At the r2SCAN level, the sodium chloride NaCl (space group Fm-3m) (in shear on (111) along [11-2], other stresses relaxed) (remark: past the first instability in r2SCAN) shows a length of the most stretched Na–Cl bond at 49% shear strain of 3.376 Å.